First-principles data

Zr5Ir (space group C2/m) by r²SCAN => mean atomic volume 21.2 Å³ per atom
Nb<sub>12</sub>P<sub>7</sub> (space group #174) by r²SCAN => mean atomic volume 15.7 Å³ per atom
CeCdSn2 (space group P4/mmm) by r²SCAN => PDOS(E<sub>F</sub>) of cerium 5d orbitals per eV per atom of Ce 0.51, PDOS(E<sub>F</sub>) of cerium 4f orbitals per eV per atom of Ce 1.05, PDOS(E<sub>F</sub>) of cadmium 4d orbitals per eV per atom of Cd 0.008, PDOS(E<sub>F</sub>) of tin 5s orbitals per eV per atom of Sn 0.048, PDOS(E<sub>F</sub>) of tin 5p orbitals per eV per atom of Sn 0.34
V<sub>2</sub>Pd<sub>4</sub>Pt<sub>3</sub> (space group #12) by r²SCAN => V–Pt nearest-neighbor distance 2.66 Å, smallest palladium–palladium separation d<sub>min</sub> 2.69 Å, Pd–Pt nearest-neighbor distance 2.71 Å
Y<sub>3</sub>Au<sub>4</sub>Sn<sub>4</sub> (space group #71) by r²SCAN => Drude plasma frequency 2.82 eV, root mean square (RMS) electron velocity on the Fermi surface 6.20 ×10⁵ m/s, electrical resistivity times electron MFP 42.0 ×10⁻¹⁶ Ω m², plasma frequency along the direction where it is lowest 1.96 eV, maximum plasma frequency 3.95 eV, ρ × λ (best axis) 23.7 ×10⁻¹⁶ Ω m²
BaSr<sub>3</sub>Pd (space group #36) by r²SCAN+rVV10 => ρλ product along the least favorable axis 71.3 ×10⁻¹⁶ Ω m², transport spin polarisation -22 %
Sc<sub>10</sub>RuAl<sub>3</sub> (space group #194) by r²SCAN => reflectance at 450 nm 52 %, reflectance at 550 nm 56 %, reflectance at 633 nm 58 %, reflectance at 650 nm 57 %
NaLi2RuF6 (space group R3) by r²SCAN shifted to the HSE06 gap => ordinary index n<sub>o</sub> at 589 nm (E ⊥ c) 1.53, refractive index at 589 nm for light polarized along c 1.51
Y<sub>3</sub>Hf<sub>3</sub>CoTe<sub>2</sub> (space group #189) by r²SCAN => density of states at the Fermi level 0.78 per eV per atom
RhCu4Zn (space group C2/m) by r²SCAN => G-modulus 58.3 GPa, elastic modulus (E) 157 GPa, Poisson ratio 0.35, density ρ 9.60 g/cm^3, bulk modulus of elasticity 170 GPa, A<sub>U</sub> 1.7
MnPtAuZn (space group #99) by r²SCAN => absolute local spin moment on Mn including SOC 4.05 μ_B
Pb<sub>5</sub>HfTi<sub>4</sub>O<sub>15</sub> (space group #8) by r²SCAN => EFG V<sub>zz</sub> (Hf) 15.4 ×10²¹ V/m², η<sub>Q</sub>(Hf) 0.24, Hf NQCC (absolute value) 1253 MHz, position of the highest-frequency peak in the hafnium NQR spectrum 267 MHz
Ag<sub>4</sub>Cl<sub>2</sub>F<sub>3</sub> (space group #15) by r²SCAN => enthalpy of formation -0.94 eV/atom
K2TcI4Cl2 (space group C2/m) by r²SCAN+rVV10 => EFG V<sub>zz</sub> (Cl) 14.0 ×10²¹ V/m², η<sub>Q</sub>(Cl) 0.00, Cl NQCC (absolute value) 27.7 MHz, position of the highest-frequency peak in the chlorine NQR spectrum 13.8 MHz
ScZnAl (space group P-6m2) by r²SCAN => reflection dip wavelength λ<sub>dip</sub> 430 nm, reflectance at the dip 39 %
KAgS (space group #62) by r²SCAN+rVV10 => enthalpy of formation -0.77 eV/atom